DFT results

[HSE06 on r²SCAN geometries] gallium zinc oxide (amorphous, 1 Ga per 1 Zn), O atom (bonded to 1 Ga and 2 Zn at 1.85 to 1.93 Å), quenched, defect-free, sample ID 3 (remark: such values missed their lab check; a learned potential made the glass): oxygen-17 quadrupolar coupling C_Q = 5.02 MHz
[r²SCAN] amorphous multicomponent oxide with In, Ga and Zn cations in a mole ratio of 4:1:1, O atom (bonded to 4 In at 2.08 to 2.47 Å), quenched, defect-free, sample ID 7 (remark: such values missed their lab check; a learned potential made the glass): oxygen-17 quadrupolar coupling C_Q = -2.48 MHz, electric-field-gradient (EFG) asymmetry η = 0.72
[LAK on r²SCAN geometries] amorphous multicomponent oxide with In, Ga and Zn cations in a mole ratio of 10:1:1, O atom (bonded to 2 In and 1 Ga; 2.53 Å from the defect) at an O vacancy holding two H (charge 0; as two H on metals; the missing O was bonded to 2 Ga and 1 Zn; nearest metals Ga at 1.6 Å, Ga at 2.1 Å, Zn at 2.1 Å, Ga at 3.2 Å and In at 3.5 Å) (remark: such values missed their lab check; a learned potential made the glass; includes a lasting rearrangement of the glass): oxygen-17 quadrupolar coupling C_Q = 4.90 MHz
[HSE06 on r²SCAN geometries] amorphous multicomponent oxide with In, Ga and Zn cations in a mole ratio of 3:1:2, O atom (bonded to 2 In, 1 Ga and 1 Zn; 3.72 Å from the defect) at interstitial H (charge +1; as a hydroxyl; nearest metals Zn at 2.4 Å, In at 2.5 Å, Zn at 2.7 Å, In at 2.8 Å and Ga at 2.8 Å) (remark: such values missed their lab check; a learned potential made the glass): oxygen-17 quadrupolar coupling C_Q = 4.52 MHz